## VPd2 (Immm, #71)
hybrid DFT (HSE06) results
N(E) within ~0.2 eV of EF: 0.625 states/eV per atom
avg. Fermi velocity vF: 5.413 10⁵ m/s

## calcium orthostannate (Pbam, #55), external pressure of 9 GPa
DFT (PBEsol) results
calculated band-gap energy: 3.17 eV
experiment: Ca2SnO4 (Pbam) at ambient pressure: band gap 5.05 eV